Calculated properties

Within DFT-HSE06, an interstitial P atom (P(i)) in 2H-WSe2 is found to have a distance between P and its nearest neighbor Se in the 0 charge state of 2.08 Å and a distance between P and its nearest neighbor Se in the -1 charge state of 2.05 Å.